Calculated properties

[r²SCAN+rVV10] ThTcAl in Imm2: total magnetic moment per atom = 0.00 μB per atom
[r²SCAN] AuLuGe in P6_3mc, #186: total magnetic moment per atom = 0.00 μB per atom
[r²SCAN+D4] GaGe2Te in P-3m1: total magnetic moment per atom = 0.00 μB per atom
[r²SCAN+rVV10] SnSe in Cmc2_1, #36: total magnetic moment per atom = 0.00 μB per atom
[r²SCAN] Sc2Ni2Sn in Immm: total magnetic moment per atom = 0.00 μB per atom
[optB86b-vdW] WO2Br2 in Fmm2, #42: total magnetic moment per atom = 0.00 μB per atom
[r²SCAN] ZrCdRbF7 in Cmcm, #63: total magnetic moment per atom = 0.00 μB per atom
[r²SCAN] Bi2Sn2Sr in P-3m1, #164: total magnetic moment per atom = 0.00 μB per atom
[r²SCAN] FeLi4Sb2 in P4_222, #93: total magnetic moment per atom = 0.00 μB per atom
[r²SCAN+rVV10] CaBr2 in Pnma, #62: total magnetic moment per atom = 0.00 μB per atom
[r²SCAN] SnTh in Fm-3m, #225: total magnetic moment per atom = 0.00 μB per atom
[vdW-DF3-opt2] Cl2OF4 in C2, #5: total magnetic moment per atom = 0.00 μB per atom